With r2SCAN+rVV10//rev-vdW-DF2, we obtain for MoOI<sub>2</sub>* → MoOI* + I* on Mo(110) already carrying 10.7 × 10¹⁴ O adatoms/cm² (supercell area of 1.12 nm²) (remark: the same calculation in rev-vdW-DF2 missed its lab check on clean surfaces' barriers; the layer rearranges into a higher form than its reference, and a lower one may exist; the layer has a lower arrangement that the search missed; the barrier may be too high, as the path starts above the reactants' lowest state; no saddle, and the path may rise further) an energy of the proposed path's top above the separately adsorbed products of 2.58 eV. Calculations on the dissociation step H<sub>2</sub>(a) → 2 H(a) over Ir(111) with an acac surface density of 3.1 nm⁻² (1.61 nm² cell, acac: acetylacetonate) with RPBE//rev-vdW-DF2 (remark: the layer rearranges into a lower form than its reference; the layer has a lower arrangement that the search missed; the search may have missed a lower arrangement of the layer; no saddle, as the path falls straight to the products) yield an energy of the proposed path's top above the separately adsorbed products of 0.47 eV. With optB88-vdW//rev-vdW-DF2, we obtain for the reaction O3* → O2* + O* on Ru(0001) precovered with 1.3 (EtCp) per nm² (1.59 nm² cell) (remark: the same calculation in rev-vdW-DF2 missed its lab check on clean surfaces' barriers; an adsorbed state may be short-lived; only a state on top of the layer, and a chemisorbed one may have been missed; no saddle, as the path falls straight to the products; a reactant or product has no intact minimum; further bonds break past the saddle) an energy of the proposed path's top above the separately adsorbed products of 0.95 eV.